Computed values

Q: What does DFT (PBE) give for Ni3In2 (R-3m)?
A: The density is 8.610 g/cm3, the avg. NN distance rNN is 2.605 Å, the lattice parameter along the a axis is 5.291 Å, the c is 19.37 Å and the mean bond length between the Ni site and its 11 nearest neighbours is 2.644 Å.